Calculated properties

With GAM, we obtain for tetragonal Al₂SnTe in I4̄2d a compression modulus of 36 GPa.
Calculations on tetragonal MoNb₂Ni in P4/mmm with MACE-MPA-0 (machine-learned potential) yield a ΔEf of -0.10 eV atom⁻¹.
Calculations on orthorhombic BaCu₂HfS₄ in I222 (uniaxial strain ∥ [100]: +1.2%) with AM05 yield a total energy per atom referenced to zero strain of 0.670 meV per atom and a σ_uniaxial (tensile > 0) of 0.779 GPa.
With PET-OMAD-S (machine-learned potential), we obtain for rhombohedral CdSe₄Zn₃ in R3m a lowest zone-center optical phonon frequency (negative if imaginary) of 33.78 cm-1.
Calculations on rhombohedral CGeSi₆ in R3m (under 10 GPa pressure) with GGA-PBEsol (remark: without LO-TO splitting) yield a maximum zone-center phonon frequency (no LO-TO splitting) of 781 cm-1.
Calculations on tetragonal Lu₂O₂Pt in I4/mmm with LDA (VWN) (remark: doubtful) yield a N(E) within ~0.2 eV of EF of 0.029 states/eV per atom.
Calculations on tetragonal Cd₂SSe in I4₁/amd (biaxially strained by +1.5% in the (001) plane) with r2SCAN meta-GGA yield a calculated Eg (direct) of 0.936 eV.
Calculations on orthorhombic HfN₂Sc₂ in Immm with OFR2 yield a V/N of 13.8 Å3/atom.